Computed values

| compound | symmetry | method | remark | result |
|---|---|---|---|---|
| RbZnAuSe2 | Cmme | HSE06 | - | calculated smallest valence-to-conduction band separation at the same k-point 2.43 eV; calculated SOC-corrected band gap 2.35 eV; calculated smallest direct gap including spin–orbit coupling (SOC) 2.35 eV |
| CaIr2In9 | P6/mmm | r2SCAN | - | free-carrier plasma frequency 3.20 eV; root mean square (RMS) electron velocity on the Fermi surface 5.49 ×10⁵ m/s; product of electrical resistivity ρ and carrier mean free path λ 30.4 ×10⁻¹⁶ Ω m²; smallest principal plasma frequency 3.01 eV; maximum plasma energy ħω_p 3.54 eV; ρλ product along the best axis 25.9 ×10⁻¹⁶ Ω m² |
| RaCa2C2O6F2 | Cmcm | r2SCAN | - | E_above_hull 0.0 meV atom⁻¹; E_coh 5.90 eV atom⁻¹; volumetric mass density 4.35 g/cm3; formation energy per atom including spin-orbit coupling -2.843 eV atom⁻¹ |
| Co3NiO8 | C2/m | r²SCAN+U | - | electron effective mass at 15° from [10−1] 0.91 m_e; electron effective mass at 21° from [101] 2.3 m_e; electron effective mass along [010] 2.9 m_e |
| BaYAgSe3 | Cmcm | r²SCAN + SOC | - | SOC-induced split-off energy of the valence band 0.31 eV; spin-orbit-induced spin splitting in the valence band 0.00 meV; valence-band spin-splitting constant 0.00 eV Å; spin-splitting energy ΔE (CB) 0.00 meV; linear spin-splitting coefficient of the conduction band 0.00 eV Å |
| AlMn4Ge | Pmc21 | r2SCAN | - | bulk modulus B 81 GPa |
| Pt2CoSc | P4/mmm | r2SCAN | - | free-carrier plasma frequency 4.37 eV; root mean square (RMS) electron velocity on the Fermi surface 5.75 ×10⁵ m/s; product of electrical resistivity ρ and carrier mean free path λ 15.7 ×10⁻¹⁶ Ω m²; smallest principal plasma frequency 4.13 eV; maximum plasma energy ħω_p 4.80 eV; ρλ product along the best axis 12.1 ×10⁻¹⁶ Ω m² |
| NpPa2Cs2Se6 | C2/m | r²SCAN+rVV10 | - | Pa spin moment magnitude (with SOC) 1.09 μB; Np spin moment magnitude (with SOC) 3.54 μB |
| Mg2Pd3Si | R-3m | r2SCAN | metallic, and in good metals electrons carry most of the heat | K/μ 2.21; longitudinal wave speed cL 5.53 km/s; sound velocity vT (shear mode) 2.94 km/s; Debye velocity 3.29 km/s; T_Debye 388 K; minimal lattice thermal conductivity (k_min) 1.0 W/(m K) |
| InCr4GeC2 | P-6m2 | r2SCAN | - | per-atom electron population of the occupied Ge(4s) states 1.5; centre of gravity of the occupied Ge 4s states with respect to the Fermi energy -8.89 eV; per-atom electron population of the occupied Ge(4p) states 2.8; centre of gravity of the occupied Ge 4p states with respect to the Fermi energy -3.56 eV; per-atom electron population of the occupied C(2p) states 3.3; centre of gravity of the occupied C 2p states with respect to the Fermi energy -4.53 eV |
| Eu5O4(SeO3)2Cl3 | C2/m | r2SCAN | - | per-atom electron population of the occupied Eu(5d) states 1.1; DOS-weighted average of E − E_VBM over occupied Eu 5d states -2.96 eV; per-atom electron population of the occupied Eu(4f) states 6.2; DOS-weighted average of E − E_VBM over occupied Eu 4f states -1.18 eV; per-atom electron population of the occupied Se(4p) states 2.1; DOS-weighted average of E − E_VBM over occupied Se 4p states -5.70 eV |
| Al2Mg2Se5 | P-3m1 | r²SCAN+rVV10 | - | shortest Al–Se bond length 2.29 Å; shortest Mg–Se bond length 2.65 Å |